Computed values

DFT-HSE06 predicts that the (110) surface of Co2AlSi in P4/mmm (15.2 Å film) (remark: doubtful: it includes the strain energy of another functional's geometry) has a surface energy of 2.12 J/m2.